Computed values

- amorphous InGaZnO4 generated with a cooling rate of 270 K/ps, In atom (bonded to 5 O at 2.07 to 2.21 Å), quenched structure 7, no defects: HSE06 on r2SCAN geometries (remark: such values missed their lab check, which had only other elements; a learned potential made the glass) C_Q (e²qQ/h) of ¹¹⁵In 138 MHz